Within DFT-r2SCAN, the Cu2Hf(10-11) surface (P6/mmm) (thickness t = 11.2 Å) is found to have a work function of 4.25 eV.

Within DFT-PBEsol, the BFe3(010) surface (Pnma) (thickness t = 9.8 Å) is found to have a work function of 4.03 eV.

A (111)-cut slab of Al3Ti (≈9 Å thick, Al → Rh substitution at the outermost Al sites) was studied in DFT-PBEsol, where its work function equals 4.38 eV.

Within MS1, the B12Lu(001) surface (Fm-3m) (thickness t = 11.1 Å) is found to have a work function of 5.37 eV. Measurements on B12Lu (phase not stated) find a work function of 4.3 eV (compact sample, effective value at 1900 K, thermionic emission).

Within SOGGA, the Nb5Te4(110) surface (I4/m) (thickness t = 21.8 Å) is found to have a work function of 3.80 eV.

Within HSE03, a (100) film of Zr2ZnIn (about 11 Å thick ({110} on the underlying tetragonal axes)) is found to have a work function of 3.90 eV.

Within DFT-PBEsol, the CoNb8(100) surface (I4/mmm) (thickness t = 4.8 Å) is found to have a work function of 3.84 eV.

Within DFT-PBEsol, a (0001)-cut slab of Al2Cu2Ni (≈10-Å-thick layer, indices in the ordered crystal's lattice basis) is found to have a work function of 4.24 eV.